First-principles data

crystal & symmetry & theory & result \\
\hline
I6 Li1 Mg2 Na1 & Cm, monoclinic & r2SCAN meta-GGA & theoretical density 3.695 g/cm³; mean nearest-neighbour (NN) spacing 2.785 Å; unit cell dimension a 19.61 Å; lattice parameter b 4.474 Å; c-axis length 8.802 Å; conventional unit-cell parameter β 102.1 ° \\
Al3 As2 Ga1 P2 & R3m, rhombohedral & r2SCAN meta-GGA & theoretical density 3.477 g/cm³; mean nearest-neighbour (NN) spacing 2.396 Å; unit cell dimension a 3.941 Å; c-axis length 38.60 Å; average nearest-neighbor distance at the 4-coordinate As site 2.435 Å \\